Calculated properties

formula	space group	functional	calculated widest band gap in the vicinity of the Fermi level [eV]	calculated energy of the lowest unoccupied state relative to the highest occupied state [eV]
Ba3Ca3As2P4	P-62m	HSE06 hybrid DFT	0.748	0.748